DFT results

In<sub>2</sub>Ga<sub>2</sub>PAs<sub>3</sub> (space group C2), neutral missing As atom (site 1 of 2), 32-atom supercell, referenced to the pure elements by DFT-LDA (remark: doubtful: it includes the strain energy of another functional's geometry) -> ΔE<sub>f</sub> 2.71 eV
Ti<sub>2</sub>Pd<sub>3</sub>Te<sub>8</sub>Se<sub>2</sub> (space group P3m1), neutral missing Te atom (site 8 of 8), 45-atom supercell, referenced to the pure elements by r²SCAN+rVV10+SOC (remark: doubtful: it includes the strain energy of another functional's geometry) -> ΔE<sub>f</sub> 1.78 eV
Ti<sub>5</sub>VGa<sub>6</sub> (space group Immm), neutral missing Ga atom (next to 4 Ga, 6 Ti and 2 V), 36-atom supercell, referenced to the pure elements by r²SCAN -> ΔE<sub>f</sub> 2.55 eV
La<sub>2</sub>Pt<sub>3</sub>InGe<sub>4</sub> (space group P-4m2), neutral antisite La on the Pt sublattice (4-fold site), 30-atom supercell, referenced to the pure elements by r²SCAN+SOC (remark: doubtful: it includes the strain energy of another functional's geometry) -> ΔE<sub>f</sub> 2.16 eV